Relaxed structures from a DFT study of Sn on Si's site next to interstitial F in Si (Fd-3m)

They can include metastable forms and reference structures, such as a clean host or a free molecule. Learned potentials proposed many of the starting structures, and made any amorphous part.

A periodic cell (FSi215Sn, charge -1), relaxed in HSE06:
217
Lattice="16.3327 0 0 0 0 16.3327 0 -16.3327 0" pbc="T T T"
Si 6.127 -15.651 0.682
Si 0.71 -15.643 0.69
Si 11.534 -15.626 0.716
Si 3.43 -12.924 0.701
Si 8.842 -12.925 0.687
Si 14.3 -12.9 0.69
Si 0.686 -10.181 0.701
Si 6.125 -10.203 0.683
Si 11.569 -10.206 0.68
Si 3.408 -7.485 0.683
Si 8.846 -7.486 0.681
Si 14.292 -7.484 0.682
Si 0.686 -4.769 0.687
Si 6.124 -4.765 0.681
Si 11.571 -4.772 0.679
Si 14.318 -2.077 0.716
Si 3.405 -2.041 0.68
Si 8.838 -2.04 0.679
Si 15.65 -14.294 2.038
Si 2.044 -11.567 2.044
Si 7.483 -11.564 2.042
Si 4.764 -8.846 2.043
Si 10.208 -8.846 2.042
Si 2.047 -6.128 2.042
Si 7.488 -6.123 2.042
Si 12.929 -6.127 2.045
Si 4.765 -3.403 2.042
Si 10.213 -3.397 2.036
Si 7.483 -0.682 2.045
Si 4.778 -14.291 2.055
Si 10.179 -14.285 2.071
Si 12.931 -11.558 2.053
Si 15.652 -8.833 2.055
Si 15.659 -3.432 2.071
Si 2.052 -0.68 2.053
Si 12.93 -0.68 2.059
Si 3.411 -15.653 3.411
Si 8.83 -15.65 3.419
Si 14.29 -15.653 3.412
Si 0.679 -12.932 3.399
Si 6.13 -12.927 3.41
Si 11.563 -12.925 3.407
Si 3.404 -10.207 3.405
Si 8.847 -10.207 3.402
Si 14.29 -10.199 3.411
Si 0.683 -7.48 3.41
Si 6.126 -7.484 3.403
Si 11.569 -7.486 3.403
Si 3.404 -4.764 3.402
Si 8.852 -4.759 3.398
Si 14.293 -4.78 3.419
Si 0.685 -2.048 3.407
Si 6.124 -2.042 3.403
Si 11.571 -2.04 3.411
Si 2.043 -14.29 4.763
Si 7.478 -14.291 4.772
Si 12.93 -14.286 4.765
Si 4.764 -11.568 4.765
Si 10.208 -11.564 4.767
Si 15.653 -11.568 4.763
Si 2.043 -8.847 4.765
Si 7.486 -8.846 4.764
Si 12.928 -8.843 4.767
Si 4.765 -6.125 4.764
Si 10.208 -6.123 4.762
Si 15.652 -6.133 4.772
Si 2.047 -3.403 4.767
Si 7.488 -3.403 4.762
Si 12.929 -3.407 4.766
Si 4.768 -0.683 4.767
Si 10.204 -0.682 4.766
Si 15.657 -0.681 4.765
Si 0.684 -15.653 6.125
Si 6.125 -15.653 6.124
Si 11.568 -15.651 6.123
Si 3.403 -12.929 6.125
Si 8.84 -12.927 6.119
Si 14.29 -12.926 6.125
Si 0.681 -10.208 6.125
Si 6.124 -10.207 6.125
Si 11.567 -10.203 6.124
Si 3.404 -7.486 6.125
Si 8.847 -7.484 6.123
Si 14.291 -7.486 6.124
Si 0.683 -4.771 6.119
Si 6.126 -4.764 6.123
Si 11.569 -4.765 6.125
Si 3.408 -2.044 6.124
Si 8.846 -2.042 6.125
Si 14.292 -2.043 6.123
Si 4.772 -14.291 7.477
Si 10.194 -14.291 7.472
Si 15.653 -14.291 7.482
Si 2.039 -11.571 7.488
Si 7.484 -11.568 7.486
Si 12.929 -11.562 7.48
Si 4.763 -8.848 7.487
Si 10.206 -8.846 7.485
Si 15.652 -8.838 7.477
Si 2.043 -6.127 7.486
Si 7.486 -6.125 7.485
Si 12.928 -6.128 7.481
Si 4.764 -3.405 7.485
Si 10.208 -3.403 7.485
Si 15.652 -3.416 7.472
Si 2.049 -0.682 7.48
Si 7.482 -0.683 7.481
Si 12.932 -0.679 7.485
Si 3.419 -15.651 8.83
Si 8.839 -15.653 8.838
Si 14.294 -15.649 8.846
Si 0.678 -12.933 8.849
Si 6.124 -12.929 8.847
Si 11.549 -12.924 8.82
Si 3.401 -10.209 8.848
Si 8.844 -10.207 8.846
Si 14.292 -10.191 8.83
Si 0.681 -7.486 8.847
Si 6.124 -7.486 8.846
Si 11.567 -7.485 8.842
Si 3.404 -4.766 8.846
Si 8.847 -4.764 8.845
Si 14.29 -4.772 8.838
Si 0.686 -2.062 8.82
Si 6.125 -2.044 8.842
Si 11.569 -2.041 8.845
Si 2.064 -14.298 10.186
Si 7.487 -14.29 10.207
Si 12.904 -14.275 10.172
Si 4.761 -11.571 10.21
Si 10.205 -11.567 10.205
Si 15.645 -11.547 10.186
Si 2.039 -8.849 10.21
Si 7.484 -8.847 10.207
Si 12.929 -8.842 10.201
Si 4.764 -6.127 10.207
Si 10.208 -6.128 10.203
Si 15.653 -6.124 10.207
Si 2.044 -3.405 10.205
Si 7.483 -3.403 10.203
Si 12.931 -3.414 10.197
Si 4.769 -0.682 10.201
Si 10.197 -0.68 10.197
Si 15.669 -0.706 10.172
Si 0.756 -15.727 11.493
Si 11.559 -15.643 11.539
Si 14.216 -12.854 11.493
Si 14.3 -2.051 11.539
Si 6.125 -15.653 11.565
Si 3.4 -12.933 11.572
Si 8.85 -12.932 11.571
Si 0.678 -10.21 11.572
Si 6.124 -10.208 11.568
Si 11.549 -10.181 11.563
Si 3.403 -7.486 11.568
Si 8.84 -7.48 11.566
Si 14.29 -7.486 11.565
Si 0.679 -4.761 11.571
Si 6.13 -4.771 11.566
Si 11.563 -4.769 11.564
Si 3.43 -2.062 11.563
Si 8.842 -2.048 11.564
Si 4.767 -14.291 12.929
Si 10.211 -14.294 12.933
Si 7.487 -11.568 12.929
Si 2.064 -11.547 12.937
Si 12.904 -11.533 12.913
Si 4.772 -8.838 12.93
Si 10.194 -8.833 12.93
Si 15.653 -8.843 12.929
Si 2.043 -6.124 12.929
Si 7.478 -6.133 12.93
Si 12.93 -6.126 12.925
Si 4.778 -3.416 12.93
Si 10.179 -3.432 12.923
Si 15.65 -3.4 12.933
Si 2.078 -0.706 12.913
Si 7.484 -0.681 12.925
Si 12.883 -0.727 12.855
Sn 15.562 -14.382 13.02
Si 8.838 -15.653 14.292
Si 3.404 -15.649 14.288
Si 6.125 -12.926 14.292
Si 11.559 -12.9 14.282
Si 3.419 -10.191 14.29
Si 8.839 -10.199 14.292
Si 14.294 -10.207 14.288
Si 0.684 -7.486 14.292
Si 6.125 -7.486 14.292
Si 11.568 -7.484 14.29
Si 3.411 -4.772 14.292
Si 8.83 -4.78 14.289
Si 14.29 -4.773 14.292
Si 0.711 -2.051 14.282
Si 11.534 -2.077 14.265
Si 6.127 -2.043 14.29
Si 0.756 -12.854 14.366
Si 14.055 -15.888 14.527
F 13.004 -0.606 15.578
Si 2.078 -14.275 15.678
Si 7.484 -14.286 15.652
Si 12.883 -14.216 15.699
Si 4.769 -11.562 15.654
Si 10.197 -11.558 15.651
Si 15.669 -11.533 15.678
Si 2.049 -8.842 15.654
Si 7.482 -8.843 15.654
Si 12.932 -8.846 15.65
Si 4.768 -6.128 15.654
Si 10.204 -6.127 15.653
Si 15.657 -6.126 15.652
Si 2.052 -3.414 15.651
Si 7.483 -3.407 15.653
Si 12.93 -3.421 15.652
Si 4.765 -0.679 15.65
Si 10.19 -0.68 15.652
Si 15.727 -0.727 15.699

A periodic cell (FSi215Sn, net moment 1 μB), relaxed in HSE06:
217
Lattice="16.3327 0 0 0 0 16.3327 0 -16.3327 0" pbc="T T T"
Si 0.683 -15.649 0.683
Si 6.131 -15.649 0.689
Si 11.564 -15.649 0.689
Si 3.407 -12.931 0.684
Si 8.848 -12.929 0.682
Si 14.289 -12.924 0.689
Si 0.685 -10.186 0.704
Si 6.127 -10.21 0.68
Si 11.569 -10.208 0.682
Si 3.407 -7.489 0.675
Si 8.85 -7.487 0.68
Si 14.289 -7.491 0.69
Si 0.682 -4.767 0.68
Si 6.129 -4.767 0.675
Si 11.571 -4.767 0.685
Si 3.407 -2.042 0.68
Si 8.827 -2.045 0.702
Si 14.289 -2.042 0.683
Si 4.767 -14.288 2.044
Si 10.207 -14.286 2.047
Si 15.653 -14.289 2.043
Si 2.044 -11.57 2.043
Si 7.487 -11.569 2.043
Si 12.927 -11.567 2.047
Si 4.766 -8.85 2.04
Si 10.209 -8.847 2.043
Si 15.651 -8.842 2.048
Si 2.046 -6.131 2.034
Si 7.49 -6.126 2.04
Si 12.929 -6.126 2.044
Si 4.771 -3.406 2.034
Si 10.211 -3.403 2.043
Si 15.653 -3.406 2.038
Si 2.046 -0.68 2.038
Si 7.484 -0.678 2.046
Si 12.929 -0.68 2.043
Si 3.406 -15.652 3.4
Si 14.29 -15.65 3.401
Si 8.84 -15.649 3.398
Si 0.681 -12.929 3.404
Si 6.126 -12.93 3.404
Si 11.568 -12.928 3.407
Si 3.407 -10.214 3.401
Si 8.85 -10.21 3.403
Si 14.289 -10.2 3.398
Si 0.689 -7.499 3.391
Si 6.131 -7.491 3.399
Si 11.571 -7.486 3.404
Si 3.416 -4.776 3.386
Si 8.855 -4.768 3.4
Si 14.293 -4.765 3.4
Si 0.687 -2.046 3.394
Si 6.142 -2.049 3.388
Si 11.569 -2.04 3.404
Si 15.651 -6.157 4.733
Si 2.056 -3.416 4.738
Si 4.801 -0.677 4.729
Si 10.194 -0.679 4.75
Si 2.043 -14.293 4.765
Si 7.486 -14.288 4.763
Si 12.931 -14.291 4.765
Si 4.765 -11.573 4.765
Si 10.208 -11.568 4.767
Si 15.652 -11.554 4.75
Si 2.046 -8.856 4.758
Si 7.49 -8.85 4.763
Si 12.929 -8.845 4.764
Si 4.771 -6.131 4.758
Si 10.213 -6.125 4.765
Si 7.497 -3.406 4.758
Si 12.933 -3.402 4.765
Si 15.657 -0.684 4.751
Si 0.684 -15.667 6.117
Si 6.13 -15.652 6.124
Si 11.549 -15.654 6.104
Si 3.402 -12.933 6.127
Si 8.845 -12.93 6.123
Si 14.295 -12.91 6.105
Si 0.682 -10.21 6.123
Si 6.129 -10.214 6.122
Si 11.571 -10.205 6.123
Si 3.416 -7.504 6.113
Si 8.855 -7.489 6.122
Si 14.293 -7.489 6.125
Si 0.707 -4.826 6.063
Si 6.145 -4.777 6.113
Si 11.573 -4.762 6.127
Si 3.474 -2.069 6.056
Si 8.85 -2.042 6.122
Si 14.305 -2.042 6.118
Si 15.663 -3.493 7.396
Si 2.142 -0.693 7.387
Si 4.764 -14.293 7.488
Si 10.202 -14.286 7.484
Si 15.664 -14.259 7.452
Si 2.042 -11.57 7.487
Si 7.487 -11.57 7.486
Si 12.927 -11.562 7.483
Si 4.771 -8.856 7.484
Si 15.653 -8.851 7.484
Si 10.211 -8.847 7.486
Si 2.056 -6.151 7.473
Si 7.497 -6.132 7.484
Si 12.933 -6.125 7.488
Si 4.793 -3.417 7.473
Si 10.209 -3.402 7.487
Si 7.492 -0.68 7.484
Si 12.897 -0.691 7.452
Si 0.966 -2.32 8.569
Si 14.103 -15.464 8.691
Si 3.411 -15.667 8.846
Si 8.847 -15.649 8.847
Si 6.126 -12.929 8.849
Si 11.496 -12.855 8.839
Si 3.407 -10.21 8.847
Si 8.828 -10.188 8.844
Si 14.289 -10.207 8.847
Si 0.687 -7.495 8.843
Si 6.142 -7.502 8.841
Si 11.569 -7.486 8.849
Si 3.474 -4.833 8.821
Si 8.85 -4.767 8.847
Si 14.305 -4.772 8.848
Si 6.136 -2.047 8.843
Si 0.676 -12.921 8.854
Si 11.561 -2.036 8.853
F 0.05 -1.358 9.533
Si 2.076 -14.26 10.199
Si 7.487 -14.289 10.209
Si 12.837 -14.197 10.196
Si 4.779 -11.554 10.211
Si 15.647 -11.562 10.215
Si 10.165 -11.525 10.216
Si 2.046 -8.852 10.21
Si 7.484 -8.844 10.212
Si 12.929 -8.847 10.21
Si 4.801 -6.161 10.212
Si 10.194 -6.14 10.211
Si 15.657 -6.138 10.206
Si 2.143 -3.503 10.196
Si 7.492 -3.406 10.209
Si 12.897 -3.438 10.199
Si 4.778 -0.684 10.205
Si 10.202 -0.674 10.215
Sn 15.064 -0.094 10.796
Si 6.129 -15.651 11.572
Si 11.567 -15.649 11.573
Si 3.424 -12.911 11.567
Si 8.841 -12.925 11.573
Si 14.289 -12.927 11.574
Si 0.683 -10.207 11.573
Si 6.131 -10.2 11.573
Si 11.564 -10.201 11.574
Si 3.406 -7.49 11.57
Si 8.84 -7.492 11.573
Si 14.29 -7.489 11.572
Si 0.684 -4.772 11.555
Si 6.13 -4.765 11.57
Si 11.549 -4.785 11.568
Si 3.411 -2.044 11.555
Si 8.847 -2.043 11.573
Si 0.834 -15.46 11.762
Si 14.103 -2.198 11.759
Si 4.764 -14.291 12.931
Si 10.203 -14.29 12.933
Si 2.046 -11.562 12.936
Si 7.483 -11.567 12.936
Si 12.929 -11.562 12.933
Si 4.767 -8.846 12.934
Si 10.207 -8.843 12.936
Si 15.653 -8.847 12.934
Si 2.043 -6.125 12.929
Si 7.486 -6.126 12.934
Si 12.931 -6.125 12.931
Si 4.764 -3.402 12.929
Si 10.202 -3.406 12.936
Si 7.487 -0.68 12.934
Si 15.665 -14.193 13.029
Si 15.664 -3.437 12.963
Si 2.076 -0.691 12.962
Si 12.837 -0.693 13.026
Si 3.424 -15.655 14.312
Si 8.841 -15.649 14.298
Si 14.289 -15.649 14.296
Si 6.122 -12.928 14.294
Si 11.57 -12.93 14.292
Si 3.407 -10.205 14.292
Si 8.848 -10.208 14.294
Si 14.289 -10.201 14.298
Si 0.681 -7.486 14.294
Si 6.126 -7.486 14.292
Si 11.568 -7.482 14.295
Si 3.402 -4.762 14.289
Si 8.845 -4.767 14.292
Si 14.295 -4.785 14.312
Si 0.676 -2.036 14.301
Si 6.126 -2.041 14.294
Si 0.691 -12.853 14.369
Si 11.496 -2.051 14.367
Si 4.765 -6.125 15.65
Si 2.046 -14.287 15.66
Si 7.483 -14.287 15.655
Si 12.929 -14.289 15.66
Si 4.763 -11.568 15.654
Si 10.209 -11.569 15.653
Si 15.646 -11.523 15.699
Si 2.044 -8.847 15.652
Si 7.487 -8.847 15.653
Si 12.927 -8.843 15.656
Si 10.208 -6.123 15.654
Si 15.651 -6.139 15.668
Si 2.042 -3.402 15.653
Si 7.486 -3.403 15.652
Si 12.927 -3.406 15.66
Si 4.779 -0.679 15.668
Si 10.165 -0.673 15.697
Si 15.647 -0.674 15.66

A periodic cell (FSi215Sn, charge +1), relaxed in HSE06:
217
Lattice="16.3327 0 0 0 0 16.3327 0 -16.3327 0" pbc="T T T"
Si 14.623 -2.373 0.371
Sn 11.487 -15.57 0.646
Si 0.783 -4.865 0.64
Si 0.683 -15.662 0.692
Si 6.117 -15.649 0.681
Si 3.4 -12.93 0.682
Si 8.792 -12.874 0.685
Si 14.321 -12.885 0.683
Si 0.698 -10.196 0.681
Si 6.111 -10.194 0.678
Si 11.567 -10.2 0.681
Si 3.432 -7.514 0.672
Si 8.847 -7.482 0.682
Si 14.299 -7.495 0.676
Si 6.113 -4.781 0.681
Si 11.579 -4.766 0.692
Si 8.802 -2.071 0.683
Si 3.412 -2.049 0.676
F 13.753 -1.501 1.613
Si 4.76 -14.288 2.043
Si 15.638 -14.287 2.04
Si 2.041 -11.569 2.044
Si 12.924 -11.557 2.045
Si 4.769 -8.852 2.048
Si 10.205 -8.843 2.044
Si 15.657 -8.849 2.042
Si 2.096 -6.179 2.048
Si 7.486 -6.124 2.044
Si 12.936 -6.138 2.038
Si 15.792 -3.543 2.016
Si 4.767 -3.407 2.042
Si 10.205 -3.388 2.04
Si 2.055 -0.686 2.038
Si 7.475 -0.674 2.045
Si 7.45 -11.533 2.05
Si 10.062 -14.145 2.17
Si 12.686 -0.436 2.5
Si 3.404 -15.651 3.404
Si 8.787 -15.636 3.448
Si 0.678 -12.932 3.404
Si 6.11 -12.919 3.408
Si 11.554 -12.87 3.448
Si 3.399 -10.206 3.406
Si 8.836 -10.192 3.408
Si 14.291 -10.204 3.406
Si 0.683 -7.489 3.403
Si 6.123 -7.481 3.406
Si 11.568 -7.486 3.404
Si 3.406 -4.765 3.403
Si 8.849 -4.761 3.404
Si 14.293 -4.766 3.382
Si 0.683 -2.043 3.381
Si 6.121 -2.041 3.406
Si 14.32 -15.533 3.561
Si 11.45 -2.07 3.561
Si 2.041 -14.292 4.764
Si 7.444 -14.275 4.799
Si 4.754 -11.562 4.77
Si 15.649 -11.566 4.766
Si 10.193 -11.527 4.799
Si 2.04 -8.846 4.767
Si 7.479 -8.837 4.77
Si 12.93 -8.842 4.767
Si 4.764 -6.123 4.767
Si 10.209 -6.124 4.764
Si 15.653 -6.12 4.759
Si 2.037 -3.403 4.759
Si 7.483 -3.399 4.766
Si 12.941 -3.413 4.786
Si 4.759 -0.68 4.767
Si 15.663 -0.692 4.786
Si 12.894 -14.208 4.855
Si 10.125 -0.643 4.855
Si 0.692 -15.655 6.132
Si 6.099 -15.649 6.146
Si 3.397 -12.927 6.127
Si 8.836 -12.919 6.136
Si 0.681 -10.208 6.125
Si 6.121 -10.204 6.127
Si 11.566 -10.182 6.146
Si 3.403 -7.486 6.124
Si 8.844 -7.479 6.127
Si 14.293 -7.482 6.121
Si 0.679 -4.762 6.122
Si 6.125 -4.764 6.125
Si 11.572 -4.775 6.132
Si 3.399 -2.043 6.121
Si 14.289 -2.039 6.142
Si 11.551 -15.633 6.167
Si 14.293 -12.881 6.176
Si 8.799 -2.044 6.175
Si 4.75 -14.284 7.497
Si 10.189 -14.272 7.514
Si 15.653 -14.291 7.488
Si 2.039 -11.567 7.486
Si 7.478 -11.561 7.494
Si 12.921 -11.537 7.517
Si 4.762 -8.845 7.487
Si 10.202 -8.833 7.497
Si 15.653 -8.844 7.481
Si 2.042 -6.125 7.481
Si 7.485 -6.122 7.487
Si 12.933 -6.129 7.489
Si 4.762 -3.403 7.481
Si 10.209 -3.403 7.488
Si 15.655 -3.406 7.489
Si 2.046 -0.683 7.489
Si 7.455 -0.671 7.516
Si 12.926 -0.676 7.498
Si 3.399 -15.652 8.847
Si 0.683 -12.931 8.845
Si 3.404 -10.209 8.846
Si 0.685 -7.489 8.84
Si 6.126 -7.486 8.846
Si 11.57 -7.482 8.847
Si 3.406 -4.768 8.84
Si 8.849 -4.766 8.845
Si 14.294 -4.767 8.845
Si 0.684 -2.044 8.845
Si 8.833 -15.647 8.862
Si 14.292 -15.648 8.851
Si 6.12 -12.927 8.851
Si 11.564 -12.916 8.862
Si 8.844 -10.203 8.851
Si 14.296 -10.192 8.857
Si 6.11 -2.046 8.856
Si 11.566 -2.042 8.851
Si 2.049 -14.289 10.202
Si 7.477 -14.285 10.219
Si 12.93 -14.285 10.207
Si 4.763 -11.567 10.211
Si 10.202 -11.56 10.219
Si 15.655 -11.569 10.202
Si 2.044 -8.849 10.204
Si 7.484 -8.846 10.211
Si 12.93 -8.839 10.202
Si 4.766 -6.126 10.204
Si 10.206 -6.132 10.202
Si 15.656 -6.131 10.198
Si 2.048 -3.406 10.198
Si 7.486 -3.405 10.202
Si 12.931 -3.407 10.202
Si 4.756 -0.68 10.201
Si 10.203 -0.68 10.207
Si 15.657 -0.681 10.202
Si 0.697 -15.655 11.552
Si 6.106 -15.651 11.561
Si 11.566 -15.649 11.56
Si 3.405 -12.931 11.569
Si 8.845 -12.928 11.577
Si 14.294 -12.925 11.563
Si 0.686 -10.216 11.562
Si 6.127 -10.21 11.57
Si 11.568 -10.189 11.561
Si 3.409 -7.492 11.562
Si 8.849 -7.488 11.569
Si 14.301 -7.499 11.554
Si 0.693 -4.776 11.551
Si 6.133 -4.769 11.562
Si 11.572 -4.779 11.552
Si 3.417 -2.051 11.554
Si 8.843 -2.044 11.563
Si 14.297 -2.047 11.558
Si 4.761 -14.29 12.934
Si 10.212 -14.294 12.93
Si 15.678 -14.287 12.902
Si 2.046 -11.572 12.927
Si 7.486 -11.568 12.936
Si 12.933 -11.546 12.907
Si 4.768 -8.851 12.928
Si 15.658 -8.858 12.918
Si 10.207 -8.843 12.934
Si 12.929 -6.155 12.901
Si 2.05 -6.132 12.921
Si 7.49 -6.129 12.927
Si 4.775 -3.408 12.919
Si 10.205 -3.428 12.902
Si 15.665 -3.415 12.904
Si 2.073 -0.68 12.901
Si 7.463 -0.683 12.907
Si 12.931 -0.681 12.909
Si 14.321 -15.656 14.241
Si 14.322 -4.821 14.236
Si 0.739 -2.072 14.236
Si 11.574 -2.071 14.241
Si 3.402 -15.653 14.294
Si 8.818 -15.658 14.259
Si 0.684 -12.929 14.289
Si 6.127 -12.933 14.294
Si 11.575 -12.901 14.259
Si 3.41 -10.216 14.285
Si 8.851 -10.21 14.294
Si 14.295 -10.205 14.287
Si 0.697 -7.508 14.273
Si 6.134 -7.493 14.285
Si 11.571 -7.484 14.294
Si 3.425 -4.78 14.273
Si 8.846 -4.766 14.29
Si 6.123 -2.045 14.287
Si 13.049 -14.187 15.552
Si 15.678 -11.544 15.65
Si 2.058 -8.854 15.647
Si 12.932 -8.848 15.649
Si 15.671 -6.16 15.635
Si 4.771 -6.141 15.647
Si 12.922 -3.486 15.565
Si 2.077 -3.421 15.635
Si 7.461 -3.428 15.65
Si 10.104 -0.799 15.552
Si 4.766 -0.682 15.649
Si 15.735 -0.672 15.565
Si 2.036 -14.292 15.655
Si 7.486 -14.295 15.658
Si 4.764 -11.573 15.653
Si 10.212 -11.568 15.657
Si 7.49 -8.847 15.653
Si 10.209 -6.119 15.655

A periodic cell (FSi215Sn, charge +1), relaxed in HSE06:
217
Lattice="16.3327 0 0 0 0 16.3327 0 -16.3327 0" pbc="T T T"
Si 0.682 -15.647 0.685
Si 6.127 -15.648 0.69
Si 11.559 -15.646 0.694
Si 3.405 -12.931 0.683
Si 8.845 -12.925 0.683
Si 14.287 -12.918 0.693
Si 0.686 -10.193 0.691
Si 6.126 -10.207 0.68
Si 11.567 -10.202 0.682
Si 3.408 -7.486 0.674
Si 8.849 -7.484 0.679
Si 14.289 -7.485 0.682
Si 0.682 -4.764 0.678
Si 6.129 -4.766 0.674
Si 11.569 -4.765 0.682
Si 3.406 -2.04 0.68
Si 8.818 -2.045 0.709
Si 14.287 -2.04 0.685
Si 4.762 -14.29 2.046
Si 10.201 -14.283 2.05
Si 15.652 -14.285 2.042
Si 2.043 -11.571 2.039
Si 7.484 -11.566 2.043
Si 12.923 -11.56 2.048
Si 4.766 -8.847 2.038
Si 10.207 -8.844 2.043
Si 15.649 -8.848 2.032
Si 2.046 -6.129 2.031
Si 7.489 -6.124 2.038
Si 12.927 -6.125 2.041
Si 4.772 -3.404 2.032
Si 10.209 -3.403 2.042
Si 15.653 -3.405 2.037
Si 2.045 -0.68 2.039
Si 12.926 -0.678 2.043
Si 7.473 -0.677 2.055
Si 3.402 -15.653 3.404
Si 8.838 -15.648 3.401
Si 14.289 -15.647 3.397
Si 0.68 -12.927 3.402
Si 6.125 -12.93 3.403
Si 11.564 -12.924 3.406
Si 3.409 -10.216 3.396
Si 8.848 -10.207 3.402
Si 14.288 -10.194 3.396
Si 0.691 -7.512 3.373
Si 6.131 -7.489 3.396
Si 11.569 -7.484 3.403
Si 3.418 -4.774 3.384
Si 8.854 -4.766 3.399
Si 14.293 -4.767 3.396
Si 0.686 -2.046 3.393
Si 6.128 -2.048 3.4
Si 11.569 -2.041 3.402
Si 15.653 -11.549 4.746
Si 15.648 -6.177 4.711
Si 2.056 -3.416 4.735
Si 4.781 -0.68 4.747
Si 10.196 -0.68 4.75
Si 15.655 -0.681 4.746
Si 2.041 -14.289 4.765
Si 7.482 -14.29 4.765
Si 12.93 -14.287 4.759
Si 4.766 -11.573 4.762
Si 10.205 -11.566 4.767
Si 2.048 -8.858 4.751
Si 7.49 -8.847 4.762
Si 12.927 -8.843 4.764
Si 4.773 -6.13 4.755
Si 10.212 -6.123 4.763
Si 7.496 -3.404 4.756
Si 12.933 -3.403 4.761
Si 0.717 -4.86 6.028
Si 0.672 -15.658 6.115
Si 6.124 -15.653 6.126
Si 11.554 -15.653 6.101
Si 3.402 -12.93 6.126
Si 8.845 -12.931 6.123
Si 14.289 -12.9 6.097
Si 0.683 -10.205 6.119
Si 6.132 -10.216 6.119
Si 11.566 -10.203 6.122
Si 3.422 -7.509 6.106
Si 8.854 -7.486 6.12
Si 14.291 -7.487 6.123
Si 6.144 -4.774 6.109
Si 11.573 -4.761 6.125
Si 3.442 -2.065 6.086
Si 8.848 -2.04 6.121
Si 14.312 -2.045 6.111
Si 15.675 -3.53 7.347
Si 15.666 -14.239 7.448
Si 2.1 -0.674 7.427
Si 4.763 -14.289 7.487
Si 10.204 -14.291 7.483
Si 2.046 -11.561 7.482
Si 7.488 -11.571 7.485
Si 12.927 -11.558 7.484
Si 4.777 -8.858 7.48
Si 10.21 -8.842 7.485
Si 15.654 -8.847 7.481
Si 2.063 -6.161 7.465
Si 7.496 -6.129 7.482
Si 12.935 -6.118 7.488
Si 4.793 -3.416 7.472
Si 10.207 -3.402 7.483
Si 7.489 -0.68 7.483
Si 12.898 -0.7 7.453
Si 0.987 -2.392 8.541
Si 14.103 -15.454 8.692
Si 8.842 -15.647 8.846
Si 6.125 -12.927 8.848
Si 11.505 -12.865 8.839
Si 3.409 -10.205 8.845
Si 8.836 -10.193 8.842
Si 14.288 -10.199 8.845
Si 0.689 -7.494 8.839
Si 6.154 -7.512 8.837
Si 11.571 -7.481 8.846
Si 3.499 -4.86 8.81
Si 8.849 -4.764 8.845
Si 14.315 -4.762 8.842
Si 6.135 -2.046 8.842
Si 3.413 -15.658 8.856
Si 0.678 -12.907 8.85
Si 11.555 -2.034 8.852
F 16.244 -1.699 9.614
Si 7.485 -14.285 10.209
Si 2.08 -14.239 10.195
Si 12.835 -14.196 10.216
Si 15.649 -11.552 10.212
Si 4.782 -11.549 10.207
Si 10.173 -11.531 10.219
Si 2.047 -8.847 10.206
Si 7.496 -8.848 10.211
Si 12.929 -8.84 10.208
Si 4.816 -6.177 10.212
Si 10.201 -6.131 10.208
Si 15.66 -6.134 10.201
Si 2.181 -3.53 10.185
Si 7.49 -3.405 10.208
Si 12.907 -3.414 10.196
Si 4.782 -0.681 10.206
Si 10.195 -0.674 10.213
Sn 15.197 -0.197 10.663
Si 0.685 -4.762 11.545
Si 3.417 -2.045 11.549
Si 6.131 -15.647 11.571
Si 11.54 -15.64 11.582
Si 3.431 -12.9 11.572
Si 8.834 -12.918 11.574
Si 14.285 -12.905 11.576
Si 0.683 -10.199 11.573
Si 6.132 -10.194 11.573
Si 11.564 -10.194 11.572
Si 3.405 -7.487 11.569
Si 8.845 -7.485 11.571
Si 14.292 -7.483 11.568
Si 6.132 -4.767 11.568
Si 11.559 -4.775 11.566
Si 8.842 -2.04 11.574
Si 0.836 -15.454 11.757
Si 14.072 -2.143 11.788
Si 4.769 -14.287 12.93
Si 10.19 -14.275 12.943
Si 2.044 -11.558 12.933
Si 7.479 -11.56 12.937
Si 12.921 -11.553 12.94
Si 4.764 -8.843 12.934
Si 10.206 -8.838 12.935
Si 15.653 -8.84 12.932
Si 2.04 -6.118 12.926
Si 7.487 -6.125 12.933
Si 12.932 -6.122 12.928
Si 4.767 -3.403 12.928
Si 10.202 -3.402 12.933
Si 7.484 -0.678 12.934
Si 15.644 -14.196 13.025
Si 15.664 -3.414 12.953
Si 2.075 -0.7 12.963
Si 12.803 -0.662 13.057
Si 3.427 -15.653 14.306
Si 8.833 -15.646 14.302
Si 14.279 -15.64 14.32
Si 6.121 -12.924 14.296
Si 11.563 -12.921 14.297
Si 3.406 -10.203 14.294
Si 8.846 -10.202 14.293
Si 14.289 -10.194 14.296
Si 0.681 -7.481 14.29
Si 6.125 -7.484 14.291
Si 11.568 -7.479 14.292
Si 3.402 -4.761 14.287
Si 8.846 -4.765 14.292
Si 14.294 -4.775 14.302
Si 0.675 -2.034 14.306
Si 6.126 -2.041 14.292
Si 0.689 -12.865 14.356
Si 11.483 -2.047 14.377
Si 2.043 -8.842 15.65
Si 4.765 -6.123 15.648
Si 2.045 -14.291 15.656
Si 7.478 -14.283 15.659
Si 12.918 -14.275 15.671
Si 4.761 -11.566 15.655
Si 10.203 -11.561 15.657
Si 15.642 -11.531 15.687
Si 7.485 -8.844 15.653
Si 12.925 -8.839 15.654
Si 10.208 -6.121 15.653
Si 15.653 -6.131 15.66
Si 2.045 -3.402 15.653
Si 7.486 -3.403 15.651
Si 12.928 -3.402 15.658
Si 4.778 -0.68 15.665
Si 10.154 -0.667 15.706
Si 15.648 -0.674 15.665
